Calculated properties

Compound & System & Functional & Remark & AR_↑ [fΩ m²] & Spin-down resistance-area product [fΩ m²] \\
\hline
Co-doped Σ9 (221)[1-10] symmetric tilt grain boundary in fcc Rh & substitutional (Rh replaced), solute loading 1.15 atoms per nm² & r2SCAN + Landauer transport & this method missed its lab check on pure metals' clean boundaries; what a magnetic solute adds depends strongly on the functional; may not be converged & 0.830 & 0.830 \\
Mn at the Σ3 (111)[1-10] symmetric tilt grain boundary (coherent twin) in fcc Ir & substituting for Ir, 3.12 solute atoms per nm² & r2SCAN + Landauer transport & this method missed its lab check on pure metals' clean boundaries; what a magnetic solute adds depends strongly on the functional; may not be converged & 0.514 & 0.779 \\